- Sr3Mg2In4 (C2/m): r²SCAN elastic constant (C11) 49.5 GPa, elastic constant (C12) 25.3 GPa, elastic constant (C13) 17.6 GPa, elastic constant (C22) 80.8 GPa, elastic constant (C23) 18.3 GPa, elastic constant (C33) 61.8 GPa
- C32H30Cu2N6O6 (P-1): r2SCAN+rVV10 elastic constant (C44) 16.5 GPa, elastic constant (C55) 6.8 GPa, elastic constant (C66) 6.2 GPa, elastic constant (C14) 0.7 GPa, elastic constant (C15) -0.3 GPa, elastic constant (C16) 1.4 GPa